Within DFT-r2SCAN, Gd2PtAl6Si4 (R-3m) is found to have a C11 of 170 GPa, a C12 of 60.0 GPa, a C13 of 50.4 GPa, a C33 of 153 GPa, a C44 of 53.6 GPa and a C14 of 12.4 GPa.

Mn₃Co (I4/mmm) was studied in DFT-r2SCAN, where its C11 equals 202 GPa, its C12 equals 28.7 GPa, its C13 equals 82.5 GPa, its C33 equals 153 GPa, its C44 equals 122 GPa and its C66 equals 56.1 GPa.